Task: estimate the RPBE//r²SCAN+rVV10 result for the etch step (*O)2Si(OH)2 + HF(g) + H2O(g) → (*O)SiF(OH)2 + *OH + H2O(g) (HF breaking the Si-O back bond, with H2O as the proton's relay) on amorphous SiO2 with 4.1 OH per nm² (at a site where one Si atom starts bonded to O at 1.60, O at 1.63, O at 1.64, O at 1.64 Å, 1.45 nm² cell) (remark: r2SCAN+rVV10 missed its lab check on barriers; one patch of a glass that a learned potential made; one site of one small amorphous model; the surface is metastable, as it has a lower form).
Answer: activation barrier (from the adsorbed state) 1.48 eV, transition-state energy (relative to the separated reactants) 0.63 eV and reverse barrier (from the adsorbed products) 1.06 eV

Task: estimate the RPBE//r²SCAN+rVV10 result for the etch step (*Ge)GeH2Cl + HCl(g) → *GeH + GeH2Cl2(g) (HCl breaking the last Ge-Ge back bond) on H/Ge(111) at a coverage of one H on every top-layer Ge atom (1.25 nm² surface cell) (remark: r2SCAN+rVV10 missed its lab check on barriers).
Answer: activation barrier (from the adsorbed state) 1.90 eV, transition-state energy (relative to the separated reactants) 1.90 eV and reverse barrier (from the adsorbed products) 2.09 eV